First-principles data

According to r2SCAN+rVV10, Rb₂KCl₃ (Immm) has a K quadrupolar coupling constant CQ (absolute value) of 0.765 MHz and a max. NQR freq. (K) of 0.431 MHz.
According to r²SCAN, Ca₂LaCu₄Si₄ (Immm) has a mean Bader charge on calcium atoms of 1.41 e, a mean Bader charge on lanthanum atoms of 1.51 e, a mean Bader charge on copper atoms of -0.47 e and a mean Bader charge on silicon atoms of -0.61 e.
At the r2SCAN+rVV10 shifted to the HSE06 gap level, tetrapotassium decachloro-μ-oxodiruthenate (I4/mmm) shows a long-wavelength limit of the optical refractive index n∞ of 2.31, an optical permittivity ε_opt of 5.34, a long-wavelength birefringence of 1.063, a birefringence at a wavelength of 589 nm of 3.071, a direct-transition absorption onset at α = 1 × 10⁴ cm⁻¹ of 1.83 eV and a computed absorption onset energy minus bandgap of 0.26 eV.
According to r²SCAN, B2 LuIr has a shear modulus μ of 51.4 GPa, an E-modulus of 139 GPa, a Poisson coefficient of 0.35, a D_calc of 16.4 g/cm³, an incompressibility K of 160 GPa and an A^U of 1.3.
According to r²SCAN, V₃RhAu (I4mm) has a main component Vzz of the EFG tensor at Rh of -8.02 ×10²¹ V/m² and an asymmetry parameter η of the Rh EFG tensor of 0.01.
At the r²SCAN level, La6Al2SiS14 (P3) shows a K0 of 62 GPa.
According to r2SCAN+rVV10, C₆H₉Cl₃N₂O₅Sn (P-1) has a main component Vzz of the EFG tensor at Sn of -2.09 ×10²¹ V/m² and an asymmetry parameter η of the Sn EFG tensor of 0.34.
At the r2SCAN+rVV10 level, C₁₄H₁₄CuN₂O₆ (P-1) shows a saturation magnetisation μ_0M_s of 0.032 T.
At the r²SCAN level, ScFe₄B (P6/mmm) shows a formation energy of -0.2 eV/atom.
At the r2SCAN+rVV10 level, Ba₈GeN₂ (C2/m) shows a nearest-neighbour Ba–N distance of 2.42 Å and a nearest-neighbour Ba–Ge distance of 3.27 Å.
At the r²SCAN level, ScSnF₇ (P2₁/c) shows a nearest-neighbour Sn–F distance of 1.95 Å and a nearest-neighbour Sc–F distance of 2.02 Å.
According to r²SCAN, MnCu₄In (F-43m) has a saturation magnetisation μ_0M_s of 0.59 T and a Fermi-level spin polarization of 30 %.
According to HSE06, HoP5O14 (C2/c) (remark: 4f levels left out) has a computed band gap of 7.5 eV.
At the r²SCAN level, ScRuIrSn (F-43m) shows a Sn 5s orbital occupancy per atom of 1.3, a mean energy of the filled tin 5s states measured from the Fermi level of -9.24 eV, a Sn 5p orbital occupancy per atom of 2.7 and a mean energy of the filled tin 5p states measured from the Fermi level of -4.69 eV.
According to r²SCAN, cubic perovskite strontium tin oxide has an energy separation ΔE to the next valence band of 0.00 eV.
At the r²SCAN level, delta-Pu (Fm-3m) shows a minimum Pu–Pu interatomic distance of 3.23 Å.